rutile vanadium(IV) oxide (P4$_{2}$/mnm), +2.4% biaxial strain in the (001) plane, other dimensions held | DFT (PBEsol) | total magnetic moment per atom 0.33 μ_B/atom
La2Au4AgPb (R-3m), on the lattice of La2Au4AgGa | DFT (PBE) | nearest-neighbor distance averaged over all atoms 2.913 Å | average nearest-neighbor distance at the 2-coordinate Pb site 2.990 Å
Ga$_{2}$AlAsSb$_{2}$ (Imm2) | PBE0@PBE | calculated min. direct gap 1.493 eV
Zn3Al2Ge3N8 (Pm) | DFT (PBEsol) | a 5.570 Å | unit cell dimension b 3.164 Å | c 10.42 Å | calculated density 5.248 g/cc | nearest-neighbor distance averaged over all atoms 1.854 Å | β angle of the conventional unit cell 90.22 °